We ran r2SCAN+rVV10 on initially bare Pt(111), after adsorbing 5.0 Cl per nm² (0.80 nm² cell) (remark: from a provisional projection; r2SCAN+rVV10's magnetism here may be an artefact) and found that its mean ICOHP in the starting surface of the platinum–platinum back bonds that remain intact, surface Pt subsequently bonded to 1 added Cl is -1.08 eV and its mean ICOHP of the intact Pt–Pt back bonds after modification, for surface Pt bonded to 1 added Cl is -1.01 eV.